Pb3Si3Sn2 in P3m1, (11-20) slab, 4.4-Å-thick slab | DFT (PBE) | surface formation energy: 0.25 J/m2
B11 AgTi in P4/nmm, (1 0 0) slab, 7.2-Å-thick slab | DFT (PBEsol) | surface formation energy: 1.85 J/m2